At the LDA level, wurtzite AlN with Zn on 16.7% of the cation sites and Hf on 16.7% of the cation sites (stress-free, one quasi-random Al32Zn8Hf8N48 cell) (remark: the same calculation in r2SCAN+rVV10 missed its lab check) shows an electromechanical coupling kt² of 14.9 %.
At the ωB97M-V//ωB97X-D3(BJ) level, the gas-phase ion-pair formation e⁻ + (CF3)2CHOH → CF3CH(CF2)OH⁺ + F⁻ + e⁻ (parent molecule: hexafluoroisopropanol) (remark: not checked against measurements) shows a thermochemical threshold energy at 0 K of 10.26 eV.
According to PBE0-D3(BJ)/SMD//B3LYP-D4 with 12 explicit outer waters, the solution-phase equilibrium C$_{2}$H$_{4}$NO$_{2}$⁻ + [Zn(H$_{2}$O)$_{6}$]²⁺ ⇌ [Zn(C$_{2}$H$_{4}$NO$_{2}$)(H$_{2}$O)$_{4}$]⁺ + 2 H$_{2}$O (solvent: water) (ligand, in any protonation state: acetohydroxamate) (remark: the same calculation in ωB97M-V/SMD missed its lab check; the method's mean absolute error on like measurements is 2.2 log units) has a log10 of the binding constant at 25 °C of 8.2.
At the HSE06 level, a lanthanum atom occupying a zirconium lattice site in monoclinic ZrO$_{2}$ in P2$_{1}$/c, No. 14 (charge 0, spin 1/2, about C1 symmetry, nucleus: O with 1 O at 2.10 Å and 4 Zr at 2.21 to 2.47 Å, 2.1 Å from the atom with the most spin) (remark: a lower, rearranged state exists) shows a principal ¹⁷O hyperfine value (smallest in size) of 0.09 MHz, a principal ¹⁷O hyperfine value (middle in size) of 1.05 MHz, a principal ¹⁷O hyperfine value (largest in size) of -221 MHz and a core-polarization part of the isotropic ¹⁷O hyperfine coupling of 63.6 MHz.
At the RPBE ΔSCF on r2SCAN+rVV10 geometries level, a Cl atom (bonded to Hf) of intact adsorbed HfCl4 on clean C54 TiSi$_{2}$(001) surface (coverage 0.64 per nm²) (remark: its lab check passed, but had no case like this; the thin slab distorts; the surface is metastable, as it has a lower form; partly dissociated, with a bond stretched by over 18%) shows a core-level Cl 2p3/2 binding energy (from the Fermi level, calibrated to one measured line) of 198.45 eV.
According to rev-vdW-DF2, AlCl4 adsorbed on the Al/Ni termination of NiAl(110) (remark: this method missed its lab check) has a formation energy (against Al(s), HCl(g) and H2(g)) of -5.33 eV.
At the r2SCAN-D4/SMD//B3LYP-D4 level, H$_{3}$PO$_{4}$-mediated Ga–O bond scission in the Ga$_{2}$O$_{3}$ model cluster Ga(OH)$_{2}$(H$_{2}$O)-OGa(OH)$_{2}$(H$_{2}$O) in water (3 further explicit waters, etchant at 1 mol/L, a path on which the metal first binds the new group) (remark: this method missed its lab check; the metal has fewer neighbors than in many solids, so may react far more easily than its film; the metal may hold too few waters; ωB97M-V's barriers on metals are below measured ones; forms with a further bridge, which can be much lower, were left out) shows a Gibbs energy barrier at 25 °C (largest rise from the reactants or any minimum reached first) of 30.2 kJ/mol and a log10 of the Eyring rate per bond in s⁻¹ (25 °C, 1 mol/L of etchant) of 7.5.
According to r2SCAN+rVV10, atomic Cl adsorbed on Si(110), with one H on each top Si atom (coverage 0.80 per nm²) (remark: a bond of the surface opens) has a shortest bond from adsorbate Cl to surface Si of 2.09 Å.